| compound | symmetry | system | theory | remark | result |
|---|---|---|---|---|---|
| AlN(101̄0) clean surface | - | reaction Ge (adatom) + Al (top layer) → Ge (top layer) + Al (adatom) (an adatom's exchange into the top layer), surface cell area 1.23 nm² | transition-state theory on HSE06-D3(BJ)//r2SCAN+rVV10 | not checked against measurements | log k (base 10, s⁻¹), 1100 °C 3.7; log k (base 10, s⁻¹), 1350 °C 5.1; log k (base 10, s⁻¹), 1600 °C 6.2 |
| bare (110) face of tungsten | - | reaction Ru(tmm)(CO)3 → C7H5O3Ru* + H* (by C-H scission; Ru(tmm)(CO)3 = tricarbonyl(trimethylenemethane)ruthenium) at a full inhibitor layer of trimethoxy(propyl)silane (bound by Si(nPr)(OMe)3 → SiC5H13O2* + CH2O* + ½ H2; 2.0 per nm²), 1.48 nm² surface unit cell | rev-vdW-DF2//r2SCAN+rVV10 | not checked against measurements; the inhibitors move aside, over an unknown barrier | ΔE_rxn (separated reactants → adsorbed products) 0.39 eV |
| gas-phase reaction Sc(NMe2)3 + H2O → Sc(NMe2)2(OH) + HNMe2 | - | - | ωB97M(2)//ωB97M-V | not checked against measurements; the saddle lies below the separated products; the reactants first form a complex; the barrier from the reactants' complex may be much higher | enthalpy of activation at 298 K (one step, relative to separated reactants) -87.7 kJ/mol |
| interstitial O at the 180° domain wall on (010) in polar orthorhombic (Pca21) Hf0.5Zr0.5O2 | - | same tetragonal pattern in both domains, no polar-layer offset, cation species alternating by plane along [001], defect charge -2, site (0, 0, 0.5) of the nonpolar parent cell, wall area per defect 53 Å² | r2SCAN on r2SCAN+rVV10 geometries | not checked against measurements; the defect partly reverses its neighbours; the defect changes its form as the wall passes; uncorrected for its images' field, which can attract the wall | absolute energy difference between the two domains 0.001 eV |
| methylated amorphous SiO₂ as a model for SiOCH, with 2.8 Si–CH₃ nm⁻² and 1.4 OH nm⁻² | - | inhibitor layer of FC6H4NH2 (bound by FC6H4NH2 → C6H5NF* + H*, opening a bond of the surface), lateral cell area 1.45 nm², 0.7 molecules per square nanometre | r2SCAN+rVV10 | one patch of a glass that a learned potential made; the slab may have a lower form; this layer may not form | van der Waals footprint of the molecules as a fraction of the surface area 0.28; diameter of the widest gap between adsorbed molecules 9.5 Å; mean molecular height above the surface, measured to the topmost atom 4.0 Å |
| bare Cu(111) | - | C atom (in C3H9GeO3; bonded to 3 H and O; one of 3 alike) of reacted Ge(OMe)4 (split into C3H9GeO3 (on Cu) and CH3O (on Cu)), coverage 1.14 per nm² | RPBE ΔSCF on r2SCAN+rVV10 geometries | not checked against measurements; other products may be lower; the hole is probably overscreened in this small cell; a charge-transfer final state, so the main line may lie higher | core-level C 1s binding-energy shift (relative to C bonded to 3 H and O in gaseous Ge(OMe)4, after adding the adsorbate-free surface's work function) -0.96 eV |
| gas-phase electron-impact dissociative ionization e + CH₂FCH=CH₂ → H⁺ + CHFCHCH₂ + 2e | - | parent molecule: 3-fluoropropene | r2SCAN-D4//ωB97X-D3(BJ) | - | thermochemical onset at 0 K 16.84 eV |
| interstitial nitrogen in a monoclinic HfO₂(010) stack between Mo(110) electrodes | - | 1.4 Å from the terminating plane of the electrode at interface 1, density per area 9.4×10¹³ cm⁻² | r²SCAN | one site in one model | number of electrons transferred from the defect to the electrode (Bader) -1.23; shortest bond distance from the N atom, to a neighboring Mo 2.12 Å; Bader partial charge of N -1.65 e |
| diamond (carbon) | - | interstitial Fe, q = -2, no scattering by free electrons or holes | r2SCAN + T-matrix and Boltzmann transport | this method missed its lab check on dopants that give free carriers | defect concentration at which κ_latt(300 K) is 10% below its defect-free value 8.2e+17 cm⁻³; defect concentration at which κ_latt(300 K) is 50% below its defect-free value 1.1e+19 cm⁻³ |
| polar orthorhombic (Pca21) HfO2 with Si on 6.25% of the cation sites | - | (111) film at -1% biaxial strain, one quasi-random Hf30Si2O64 cell, uniform polarization reversal with the polar and spacer layers swapping roles | r2SCAN+rVV10 | not checked against measurements | total energy change on polarization reversal with the dopant configuration frozen 0.0 meV per formula unit; Ps along c (ΔP/2) 38.4 μC/cm²; spontaneous polarisation normal to the film surface, Ps,⊥ 22.8 μC/cm² |
| gas-phase protolysis Ir(acac)(CO)2 + N2H4 → Ir(NH2NH)(CO)2 + Hacac | - | Hacac: acetylacetone (enol), acac: acetylacetonate | r2SCAN-D4//ωB97X-D3(BJ) | the same calculation in ωB97M-V missed its lab check on transition metals' reaction enthalpies | 298 K reaction enthalpy 69.6 kJ/mol |
| Y₃GaC | Pm3̄m, No. 221 | structure optimized with r2SCAN | r2SCAN + SOC + Boltzmann transport with a constant mean free path | the same calculation in r2SCAN missed its lab check; its Fermi surface is small, so slight doping could change this greatly | 1/(e·abs(mean RH)) at 295 K 0.0325 ×10²² cm⁻³; Hall mobility at 295 K normalized to a 1 nm mean free path 6.29 cm²/(V s) |
| wurtzite AlN:Hf with 6.25% cation-site substitution and 2.08% of cation sites vacant for charge compensation | - | unstressed single-domain crystal, disorder represented by a single Al₄₄Hf₃N₄₈ quasirandom cell | r2SCAN+rVV10 | - | clamped-ion piezoelectric constant e33 -0.45 C m⁻²; ion-relaxation contribution to e33 2.16 C m⁻²; C33 at fixed internal atomic coordinates 455 GPa |
| gaseous W(PF3) | - | name: (trifluorophosphine)tungsten | ωB97M-V//ωB97X-D3(BJ) | a ground state's spin is unsure | E(cation, optimized) − E(cation, neutral geometry) -0.52 eV; energy of the optimised anion relative to the vertically formed anion -0.13 eV |
| niobium tin carbide MAX phase | - | - | LAK | not checked against measurements | areal ballistic conductance for transport normal to the (0001) plane 0.448 ×10¹⁵ S/m²; areal ballistic conductance for transport normal to the (101̄0) plane 0.710 ×10¹⁵ S/m²; areal ballistic conductance for transport normal to the (112̄0) plane 0.696 ×10¹⁵ S/m²; areal ballistic conductance for transport normal to the (101̄1) plane 0.704 ×10¹⁵ S/m²; average Sharvin conductance per unit area over all plane orientations 0.638 ×10¹⁵ S/m² |
| splitting of the silicon–nitrogen bond of SiF₂-NH in the SiF₂NH(SiH₂NH)₂ ring, a molecular model of silicon nitride, on reaction with HF in water | - | 3 additional explicit water molecules, 1 M etchant, associative mechanism | PBE0-D3(BJ)/SMD//B3LYP-D4 | this method missed its lab check | G(INT3, adduct) − G(separated reactants) at 25 °C 2.1 kJ/mol; relative Gibbs energy of TS4 (Si-N bond breaking, 25 °C, separated reactants set to zero) 13.6 kJ/mol; G_rel of the product complex (25 °C, reference: infinitely separated reactants) -55.1 kJ/mol |